DFT results

1. Sr2CaO3 (P-3m1): r²SCAN volumetric mass density 4.55 g/cm3, signed distance to the hull of all other phases (positive above) 25 meV atom⁻¹, cohesive energy of the solid 5.40 eV per atom
2. V2P (divanadium phosphide) (Pnma): phonons alone in r2SCAN, at 300 K electron MFP at room temperature 2.8 nm, electron-phonon resistivity ρ_e-ph at room temperature 47.50 μΩ-cm